r²SCAN+U run on rhombohedral ordered Cu2OsTa0.75Nb0.25O6 [R-3, #148] finished: largest atomic moment = 1.19 μB, magnetisation = 0.00 T, size of the spin polarisation at Fermi level = 7 %, lead of parallel spins over the best other order = -106 meV per magnetic atom
r²SCAN run on hexagonal Mo2FeRu2Si [P-6m2, #187] finished: largest atomic moment = 3.00 μB, magnetisation = 0.00 T, size of the spin polarisation at Fermi level = 0.00 %, lead of parallel spins over the best other order = -87 meV per magnetic atom